Calculated properties

Li<sub>4</sub>Mg<sub>4</sub>BiAs<sub>3</sub> (P-43m) | DD-r2SCANH | calculated VBM–CBM gap: 1.50 eV
MgIn<sub>2</sub>Bi (P4/mmm), neutral bismuth vacancy, 32-site supercell | r2SCAN+D4+SOC | mean density of states in a window of roughly ±0.4 eV centred on E<sub>F</sub>: 0.452 states/eV per atom
NiNb<sub>2</sub>S<sub>6</sub> (C2/m), neutral native nickel interstitial, relative to the pure elements, supercell of 27 atoms | rVV10 | defect formation enthalpy ΔH<sub>f</sub>: -0.01 eV
lithium peroxide (11-20) surface (P-6m2), thickness t = 4.7 Å | PET-MAD-S 1.6 (machine-learned potential) | surface formation energy: 1.11 J m-2
Ag<sub>2</sub>CdSiTe<sub>4</sub> (100) surface (I-42m), thickness t = 6.3 Å | MS-PBEl | calculated lowest direct bandgap: 1.739 eV
LaCu<sub>10</sub>In (Pmmm) | r2SCAN+SOC | mean density of states in a window of roughly ±0.4 eV centred on E<sub>F</sub>: 0.389 states/eV per atom
SrLaAsS (R3m), neutral lanthanum vacancy, relative to the pure elements, supercell of 28 atoms | r²SCAN | defect formation enthalpy ΔH<sub>f</sub>: 7.28 eV
Rh<sub>3</sub>In<sub>4</sub> (0001) surface (R-3m), thickness t = 7.2 Å | r²SCAN | mean density of states in a window of roughly ±0.2 eV centred on E<sub>F</sub>: 0.564 states/eV per atom
BaRhSbO<sub>6</sub> (P312), sulfur at the oxygen position, doped with 5.56% sulfur | r²SCAN | calculated width of the largest electronic gap close to E<sub>F</sub>: 1.370 eV | calculated E<sub>LUMO</sub> − E<sub>HOMO</sub>: 0.138 eV
ScHfSn (100) surface (P4/nmm), thickness t = 12.5 Å | HISS (remark: doubtful: it includes the strain energy of another functional's geometry) | surface formation energy: 1.75 J m-2
Ni4ZnO5 (C2/m) | GGA-PBEsol (remark: not the ground state; doubtful) | total magnetic moment per atom: 0.69 Bohr magnetons per atom
Pd2InF8 (C2/m) | r²SCAN | a: 9.014 angstrom | length of lattice vector b: 6.864 angstrom | c-axis lattice parameter: 4.926 angstrom
LiNbO3-type MgTiO3 (R3c), Sr substituting for Ti, 1 in 8 | r²SCAN | calculated width of the largest electronic gap close to E<sub>F</sub>: 2.354 eV | calculated E<sub>LUMO</sub> − E<sub>HOMO</sub>: 0.677 eV [measured: undoped MgTiO3 (geikielite, R-3): band gap = 3.7 eV]
Y<sub>2</sub>Pd<sub>5</sub>Ag (I4/mmm), neutral antisite yttrium on the silver sublattice, 32-site supercell | GGA-PBEsol | mean density of states in a window of roughly ±0.4 eV centred on E<sub>F</sub>: 0.279 states/eV per atom
Au<sub>7</sub>CuAl<sub>2</sub> (100) surface (I4/mmm), thickness t = 8.3 Å | GGA-PBEsol | electron work function: 4.84 eV
beryllium silver iodide BeAg2I4 (I-42m) | SCAN+rVV10 | direction-averaged hole mass m<sub>h</sub> (harmonic mean): 0.648 m_0